Task: estimate the optB88-vdW//r2SCAN+rVV10 result for the reaction OctSH → C8H17S* + H* (by C-H scission; OctSH = 1-octanethiol) on W(110) (clean surface) (supercell area of 1.48 nm²) (remark: r2SCAN+rVV10 missed its lab check on barriers; crowded by its periodic images).
Answer: activation barrier relative to the adsorbed state 0.93 eV and apparent barrier (transition state vs. separated reactants) -1.37 eV

Task: estimate the ωB97X-D3(BJ) result for gaseous Ga(NCO)3⁺ (doublet, cation of: tris(isocyanato)gallium).
Answer: Hirshfeld atomic charge of Ga 0.87 e, least positive Hirshfeld charge on one isocyanato ligand -0.13 e, most positive Hirshfeld charge on one isocyanato ligand 0.39 e, Hirshfeld spin density on Ga 0.02, lowest Hirshfeld spin population on one isocyanato ligand 0.01 and highest Hirshfeld spin population on one isocyanato ligand 0.97

Q: What does harmonic transition-state theory on r2SCAN+rVV10//rev-vdW-DF2 give for CCHCHCHC* → CCHCHCC* + H* on Mo(110) (remark: the same calculation in rev-vdW-DF2 missed its lab check on barriers)?
A: The log10(k_f/s⁻¹) at 200 °C is 7.8, the log10(k_f/s⁻¹) at 300 °C is 8.7, the log10(k_f/s⁻¹) at 400 °C is 9.3 and the log10 of the reverse rate coefficient in s⁻¹ per surface site at 300 °C, for unit coverages of the reacting species is 3.4.

Task: estimate the optB88-vdW//rev-vdW-DF2 result for the reaction Ni(iPr-amd)2* → Ni(iPr-amd)* + iPr-amd* on Si-terminated NiSi2(111) (iPr-amd: N,N'-diisopropylacetamidinate) (remark: the same calculation in rev-vdW-DF2 missed its lab check; the path may rise further; only an estimate, as no saddle converged).
Answer: activation energy from the adsorbed reactant 1.70 eV and transition-state energy referenced to the vapor-phase reactant -1.69 eV

Task: estimate the r2SCAN+rVV10 result for the reaction HfI4 → HfI3* + I* on hydroxylated m-ZrO2(-111) with 4.5 bridging OH/nm² (supercell area of 1.33 nm²) (remark: this method missed its lab check on barriers; includes a rearrangement of the surface).
Answer: activation barrier relative to the adsorbed state 0.47 eV

Q: What does scalar-relativistic r2SCAN give for an isolated pair of neutral Cu and Lu atoms (lowest electronic state found, positive if the Lu end is positive)?
A: The dipole moment μ at an interatomic distance of 0.35 Å is -0.73 D, the dipole moment μ at an interatomic distance of 0.4 Å is 1.11 D, the dipole moment μ at an interatomic distance of 0.45 Å is 1.81 D, the dipole moment μ at an interatomic distance of 0.5 Å is 1.32 D, the dipole moment μ at an interatomic distance of 0.6 Å is 3.09 D and the dipole moment μ at an interatomic distance of 0.7 Å is 4.47 D.

Task: estimate the RPBE//rev-vdW-DF2 result for CH3CH2OH on Ru(0001) at an initial Cp coverage of 1.9 nm⁻² (A = 1.59 nm²) (remark: the same calculation in rev-vdW-DF2 missed its lab check on clean surfaces).
Answer: adsorption energy (negative values indicate binding) 0.32 eV

Q: What does ωB97M-V//r2SCAN+rVV10 give for the reaction F* + RuO4 → RuO4F* (bound by one of its O in the place of that F) on SiO2 (amorphous, 4.1 surface F per nm²) (supercell area of 1.45 nm²) (remark: r2SCAN+rVV10 missed its lab check on barriers; its electronic state is in doubt; one patch of a glass that a learned potential made; the saddle may be that of another motion; the slab has a lower form)?
A: The activation barrier relative to the adsorbed state is 1.67 eV and the apparent barrier (transition state vs. separated reactants) is 1.17 eV.

Q: What does LDA on r2SCAN+rVV10 geometries give for Mg in place of Al at the 180° domain wall on (10-10) in wurtzite AlN (the zigzag inversion boundary IDB*, charge -1, one defect per 93 Å² of wall, wall moving held flat) (remark: not checked against measurements; uncorrected for its images' field, which can attract the wall)?
A: The ΔE‡ of the domain-wall step through the defect, easier direction is 2.862 eV, the barrier to the wall stepping through the defect in the less favorable direction is 3.069 eV, the ΔE_barrier for the DW to pass the defect, overall, easier direction is 3.080 eV and the overall DW propagation barrier across the defect site (harder direction) is 3.119 eV.

Q: What does B2GP-PLYP-D3(BJ)//ωB97X-D3(BJ) give for the process e⁻ + B(SiCl3)Cl2 → BCl2 + SiCl3⁻ (dissociative attachment, gas phase) (remark: not checked against measurements)?
A: The 0 K thermochemical threshold energy is 0.86 eV.

Q: What does PBE0-D3(BJ) give for the gas-phase reaction Ge(nPr)4 → GeH(nPr)3 + propene (remark: not checked against measurements)?
A: The enthalpy change of the reaction at 298 K is 116.7 kJ mol⁻¹ and the ΔS_rxn at 298 K and 1 bar is 189 J/(mol K).

Task: estimate the rev-vdW-DF2 result for Te substituting for Se in free-standing monolayer InSe.
Answer: favored charge state with the Fermi energy at the gap centre 0.00 e

Task: estimate the optB88-vdW//rev-vdW-DF2 result for the reaction Ta(CH3O)5(g) + 2 SiH2Cl2(g) → TaSi2(s) + 5 CO(g) + 15/2 H2(g) + 4 HCl(g) (remark: this method missed its lab check, putting depositions too far uphill).
Answer: electronic energy of reaction 13.58 eV, reaction Gibbs energy at 200 °C with all gaseous species at partial pressures of 1 bar 3.42 eV, reaction Gibbs energy at 300 °C with all gaseous species at partial pressures of 1 bar 1.70 eV and reaction Gibbs energy at 400 °C with all gaseous species at partial pressures of 1 bar -0.02 eV

Q: What does r2SCAN meta-GGA give for an O atom (neighbours Zn at 1.99 Å (which has 4 O), In at 2.13 Å (5 O), In at 2.19 Å (7 O), In at 2.37 Å (5 O); 2.57 Å from the defect) at an O vacancy holding two H (charge 0; as two H on metals; the missing O was bonded to 4 In; nearest metals In at 2.1 Å, In at 2.2 Å, In at 2.7 Å, In at 3.0 Å and In at 3.5 Å) in amorphous indium zinc oxide with an atomic In:Zn ratio of 2:1 (remark: not checked against measurements; a learned potential made the glass; the structure isn't a minimum in HSE06; with the core hole its sign may differ)?
A: The O 1s BE shift (initial state only) vs. mean O BE of the defect-free film is -0.58 eV and the initial-state contribution to the O 1s binding energy shift, referenced to the same atom with no defect present is -0.67 eV.

Task: estimate the ωB97M-V/C-PCM//B3LYP-D4 result for the aqueous cleavage of the Si-O bond of SiF3-OSi(OH)F2 (a cluster model of SiO2) by acid hydrolysis with H3O⁺ (3 further explicit waters, etchant at 1 mol/L, associative path) (remark: this method missed its lab check; probably too high, as the hydronium must stay beside the bond).
Answer: overall free-energy barrier ΔG‡ (25 °C, largest climb from the reactants or any earlier minimum) 99.6 kJ mol⁻¹ and log10(k_Eyring/s⁻¹) per bond at 25 °C with 1 mol/L etchant -4.6

Task: estimate the HSE06 + Boltzmann transport with a constant mean free path result for antiperovskite Sc3AlC [Pm-3m] (r2SCAN structure) (remark: not checked against measurements; its Fermi surface is small, so slight doping could change this greatly).
Answer: [ρ(B) − ρ(0)]/ρ(0) (orbital, B ⊥ J, mean of three axes, Bλ = 100 T nm) 4.4 %, [ρ(B) − ρ(0)]/ρ(0) (orbital, B ⊥ J, mean of three axes, Bλ = 1000 T nm) 170 %, longitudinal orbital MR (three-axis average, field × mean free path = 100 T nm) 0.96 % and longitudinal orbital MR (three-axis average, field × mean free path = 1000 T nm) 9.2 %

Task: estimate the RPA@PBEsol//r2SCAN+rVV10 result for SiMe3(NMe2) adsorbed on bare β-Si3N4(0001) (not dissociated, surface concentration 0.67E14 cm-2) (remark: not checked against measurements; the surface is metastable, as it has a lower form; at best metastable, as a reacted form is lower in r2SCAN+rVV10).
Answer: E_ads (negative for stable adsorption) -2.22 eV

Q: What does PBEsol ΔSCF on r2SCAN+rVV10 geometries give for a C atom (in C11H24N3Zr; bonded to H, 2 C and Zr; one of 5 alike) of reacted ZrCp(NMe2)3 (turned into C11H24N3Zr (with H from the slab, on O)) on Si(100)-(2×1), with one OH and one H on each dimer, and every OH on the same side of the row (coverage 0.85 per nm²) (remark: its lab check passed, but had no case like this; other products may be lower)?
A: The C 1s binding energy (referenced to the vacuum level of the adsorbate-free surface, calibrated to one measured line) is 289.51 eV.

Q: What does r2SCAN meta-GGA give for an ordered alloy with indium at a site fraction x = 1/2 on the gallium sublattice of GaN [P63mc, hexagonal] (wurtzite, charge-neutral GaInN2 cell, space group P3m1, In occupying entire (0001) planes, (10-10)[-12-10] shear with all other stress components relaxed)?
A: The relative volume change at 21% shear strain is -1.4 %, the relative volume change at 24.5% shear strain is -2.1 %, the relative volume change at 28% shear strain is -3.0 % and the relative volume change at 31.5% shear strain is -4.1 %.

Q: What does HSE06 hybrid DFT give for a vacant C site (Va(C)) in 3C-SiC (lowest-energy structure taken separately for each charge) (remark: not checked against measurements)?
A: The relaxation volume of the defect with charge +1, electron chemical potential at the VBM is -1.4 Å3, the relaxation volume (charge state +1, electron reservoir at the CBM) is -1.8 Å3, the (dE_f/dε_∥)_min over orientations, (001) biaxial strain, tension positive, q = +1, E_F = E_VBM is -34 meV/%, the biaxial strain coefficient of the defect formation energy ((001) plane, tensile positive), highest value over all orientations, charge state +1, Fermi energy at the valence-band edge is 150 meV/%, the rate of change of the formation energy with uniaxial-stress tensile strain along [110], q = +1, Fermi energy at the valence band edge, lowest value over orientations is -18 meV/% and the maximum strain derivative of the defect formation energy over orientations, uniaxial tension along [110], charge state +1, Fermi level at the VBM is 79 meV/%.

Q: What does r2SCAN+rVV10 give for H-covered Pd(111) at a coverage of 15.3 H atoms/nm², starting from the clean surface (cell area 0.79 nm²) (remark: its electronic state is in doubt; r2SCAN+rVV10's magnetism here may be an artefact)?
A: The no. of broken back bonds (whole cell) is 0.0.

Task: estimate the DFT-LDA result for scandium-doped ZrO2, monoclinic P21/c polymorph, 6.25% cation-site substitution, 1.56% of O sites vacant as compensation (lattice-matched to the polar phase's (111) plane under +1% biaxial strain, own minimum-energy orientation, cation disorder from a single Zr30Sc2O63 SQS) (remark: not checked against measurements).
Answer: energy relative to the polar orthorhombic Pca2_1 film 24.1 meV per formula unit

Q: What does HSE06 on r2SCAN geometries give for a Ga atom (neighbours O at 1.81, 1.91 and 1.92 Å; nearest metal Zn at 2.75 Å; 1.82 Å from the defect) with the most spin in its sphere at an O vacancy (charge +1; the missing O was bonded to 2 Ga and 1 Zn; nearest metals Ga at 1.8 Å, Ga at 1.8 Å, Zn at 2.1 Å, Zn at 2.9 Å and Zn at 3.6 Å) in low-density amorphous structure of InGaZnO4 at 5.24 grams per cubic centimetre (remark: not checked against measurements; a learned potential made the glass; the structure isn't a minimum in HSE06; this method's Ga and In couplings were 30 to 70% too small in two measured radicals; the isotropic part lacks core polarization; this form is never the stable one in HSE06)?
A: The ⁶⁹Ga isotropic HFC constant is 2597 MHz, the ⁶⁹Ga principal hyperfine coupling (smallest in magnitude) is 2516 MHz, the intermediate-magnitude principal component of the gallium-69 hyperfine interaction is 2517 MHz and the principal ⁶⁹Ga HFCC (largest in magnitude) is 2759 MHz.

Task: estimate the RPBE//r2SCAN+rVV10 result for the reaction GeH2* → Ge* + H2(g) (elimination from an adsorbed fragment; the group's H leaves with one of its own H atoms) bridging neighbouring atoms of two dimers in one row (Ge and Ge) on H-terminated Si(001)-(2×1) with one monolayer of Ge on top, bare only at the reaction site (surface supercell of 2.36 nm²) (remark: not checked against measurements; a lower path may exist).
Answer: reaction barrier 1.50 eV and reverse activation barrier measured from the adsorbed final state 1.24 eV